First-principles data

According to r2SCAN, Sc2Te3 (scandium(III) telluride) in R-3c has a formation energy of -1.42 eV/atom.

According to PBEsol, Sc2In2TeSe3 in R3m has a formation energy of -1.08 eV/atom.

At the PBEsol level, B19 WIr in Pmma shows a formation energy of -0.32 eV/atom.

At the BEEF-vdW level, AlSiS3 in P-31m shows a formation energy of -0.82 eV/atom.

According to PBEsol, Y2BiCu3O6 in C2/m has a formation energy of -1.89 eV/atom.

According to r2SCAN, Ti12Al6CN5 in P-31m has a formation energy of -1.23 eV/atom.

At the LDA level, Ba5S4Te in Immm (remark: doubtful: it includes the strain energy of another functional's geometry) shows a formation energy of -2.26 eV/atom.

According to r2SCAN, Cd2Hg2SSe3 in P3m1 has a formation energy of -0.50 eV/atom.

According to LDA, LaAu2ZnAl2 in P-3m1 (remark: doubtful: it includes the strain energy of another functional's geometry) has a formation energy of -0.57 eV/atom.

According to r2SCAN, a 2D sheet of Pt3S2Te4 has a formation energy of -0.38 eV/atom.

At the PBEsol level, Ca2MgHg3O6 in C2/m shows a formation energy of -1.72 eV/atom.

According to OFR2, AuCNS in C2/c (remark: doubtful: it includes the strain energy of another functional's geometry) has a formation energy of 0.27 eV/atom.

According to r2SCAN, Cd3Hg2S5 in Imm2 has a formation energy of -0.55 eV/atom.

According to PBEsol, Au2Ga5 in C2/c has a formation energy of -0.16 eV/atom.

At the MS0 level, Nb6CoRh in Pm-3 shows a formation energy of -0.18 eV/atom.

At the rev-vdW-DF2 level, Bi6Te7S in Cm shows a formation energy of -0.18 eV/atom.

At the PBEsol level, W2Mo5CrN8 in P3m1 shows a formation energy of -0.54 eV/atom.

According to PBEsol, Ta5MoSi8 in Amm2 has a formation energy of -0.45 eV/atom.

According to LDA, MgHf2In3 in P4/mmm has a formation energy of -0.19 eV/atom.

At the PBEsol level, SrPb2SnO in P4/mmm shows a formation energy of -0.84 eV/atom.

At the PBEsol level, Zn4Si3GeO12 in Cm shows a formation energy of -2.13 eV/atom.

According to SevenNet-0 (machine-learned potential), IrRh5Sn8 in P-1 has a formation energy of -0.48 eV/atom.

At the SOGGA11 level, Hg2Zn2S3Se in Cm shows a formation energy of -0.38 eV/atom.

According to r2SCAN, BaIrPtS4O2 in C2 has a formation energy of -0.84 eV/atom.

According to WC, Hf3Zr3CoAlIn in P-6 (remark: doubtful: it includes the strain energy of another functional's geometry) has a formation energy of -0.28 eV/atom.

According to LAK, SrPb3Sb2O in Imm2 (remark: doubtful: it includes the strain energy of another functional's geometry) has a formation energy of -0.71 eV/atom.

At the PET-MAD-S 1.6 (machine-learned potential) level, YSc3Te8 in C2 shows a formation energy of -1.19 eV/atom.

When CsH (rock-salt, Fm-3m) is measured, the formation enthalpy is -54.2 kJ/mol (298 K). According to PET-OMAD-S (machine-learned potential), CsCl-type cesium hydride in Pm-3m has a formation energy of -0.18 eV/atom.

At the PET-OMat-S (machine-learned potential) level, MnAl2Ge in Cmcm shows a formation energy of -0.16 eV/atom.

At the MS-B86bl level, CaHgSn in P63mc (remark: doubtful: it includes the strain energy of another functional's geometry) shows a formation energy of -0.62 eV/atom.

At the r2SCAN+SOC level, Y4ZnC2Bi in P-6m2 (remark: doubtful: it includes the strain energy of another functional's geometry) shows a formation energy of -0.55 eV/atom.

At the SOGGA level, Ba2UMnS5O in I4mm shows a formation energy of -1.70 eV/atom.